DFT results

Q: What does r2SCAN+rVV10 give for a free-standing (001) slab of tetragonal (P42/nmc) ZrO₂ with 6 cation layers (planes indexed using lattice constants 3.6, 3.6, 5.2 Å, after adsorption of 1 H₂O on each face of the 26 Å² cell) (remark: this method missed its lab check; the film left that phase as it relaxed, and what it became depends on the search)?
A: The adsorption energy per H₂O relative to the bare film (negative if favorable) is -1.981 eV.

Task: estimate the r2SCAN+rVV10//rev-vdW-DF2 result for Ru(c-CCHCHCHCHCH)* → Ru* + c-CCHCHCHCHCH* on Ru(0001) (remark: the same calculation in rev-vdW-DF2 missed its lab check).
Answer: transition-state energy relative to the adsorbed reactant 0.43 eV

Q: What does optB88-vdW//rev-vdW-DF2 give for adsorbed Al(C₂H₅)₃Cl on Al/Sc-terminated Al₃Sc(111) (remark: the same calculation in rev-vdW-DF2 missed its lab check)?
A: The formation energy relative to Al(s), CH₄(g), HCl(g) and H₂(g) is 1.29 eV.

Q: What does ωB97M-V//ωB97X-D3(BJ) give for the gas-phase dissociative ionization e⁻ + TiCpBr3 → TiCpBr2⁺ + Br + 2 e⁻ (remark: not checked against measurements)?
A: The thermochemical threshold at 0 K is 10.48 eV.

Q: What does GGA-PBEsol give for Li-Ga co-doped h-BN-like ZnO (8.33% Li, 8.33% Ga of cation sites), constrained to be planar (cell and ions relaxed to zero stress, single Zn₄₀Li₄Ga₄O₄₈ SQS cell) (remark: not checked against measurements)?
A: The relative energy (wurtzite phase = 0) is 84.1 meV per formula unit.

Task: estimate the transition-state theory on HSE06-D3(BJ)//r2SCAN+rVV10 result for the ligand transfer F* + BCl3 → Cl* + BFCl2, which hands Cl to a top Al atom (originally bonded to 3 O and 3 F; already with 2 Cl in place of as many F) on fluorinated α-Al2O3(0001), with 15.3 F per nm² (1.37 nm² cell) (remark: r2SCAN+rVV10 missed its lab check on barriers; a lower path may exist; a surface atom is also pulled from its site).
Answer: log10 of the reaction rate per free site (s⁻¹) from the gas at 1 Torr and 150 °C -16.8, log10 of the reaction rate per free site (s⁻¹) from the gas at 1 Torr and 250 °C -12.7, log10 of the reaction rate per free site (s⁻¹) from the gas at 1 Torr and 350 °C -9.9, log10 of the unimolecular rate constant in s⁻¹ at 150 °C, adsorbed state to transition state -10.6, log10 of the unimolecular rate constant in s⁻¹ at 250 °C, adsorbed state to transition state -5.7 and log10 of the unimolecular rate constant in s⁻¹ at 350 °C, adsorbed state to transition state -2.5

Task: estimate the ωB97M-V/SMD//B3LYP-D4 with 12 explicit outer waters plus a DLPNO-CCSD(T) correction found without them result for the aqueous equilibrium [Y(OH)(H2O)7]²⁺ ⇌ [Y(OH)2(H2O)5]⁺ + H2O + H⁺ (remark: the same calculation in ωB97M-V/SMD missed its lab check; the method's mean absolute error on like measurements is 1.9 log units).
Answer: pKa (25 °C) 9.4

Q: What does B2GP-PLYP-D3(BJ)//ωB97X-D3(BJ) give for gaseous WSCl2 (name: dichlorosulfidotungsten) (remark: not checked against measurements; a ground state's spin is unsure; spin-contaminated)?
A: The ionization energy without geometry relaxation is 8.44 eV.

Task: estimate the HSE06 on r2SCAN geometries result for an O atom (bonded to 3 In and 1 Zn; 3.03 Å from the defect) at an O vacancy (charge 0; the missing O was bonded to 2 Ga and 1 Zn; nearest metals Ga at 1.4 Å, Ga at 1.7 Å, Zn at 2.0 Å, Zn at 3.0 Å and In at 3.2 Å) in amorphous oxide with a metal composition of In:Ga:Zn = 2:1:2 (remark: such values missed their lab check; a learned potential made the glass).
Answer: C_Q (e²qQ/h) of ¹⁷O 3.60 MHz

Task: estimate the optB88-vdW//rev-vdW-DF2 result for the elementary step CHNH₂* → NH₂* + CH* on Ni-terminated δ-phase Ni₂Si(100) (b < a < c setting) (remark: not checked against measurements).
Answer: reaction energy with each species adsorbed separately -0.34 eV

Task: estimate the ωB97M-V//PBE0-D3(BJ) result for the gas-phase reaction W(O)HF3 → WOF2 + HF (remark: not checked against measurements).
Answer: one-step enthalpic barrier at 298 K 214.3 kJ mol⁻¹, G_TS − G_reactants at 298 K and 1 bar, single step 211 kJ mol⁻¹, G_TS − G_reactants at 500 K and 1 bar, single step 209 kJ mol⁻¹ and G_TS − G_reactants at 700 K and 1 bar, single step 207 kJ mol⁻¹

Q: What does optB88-vdW//rev-vdW-DF2 give for the surface step SiH₄* + F* ⟶ SiH₃* + HF* on NbSi₂(101̄2) terminated by Si (remark: not checked against measurements)?
A: The reaction energy with each species adsorbed separately is 0.94 eV.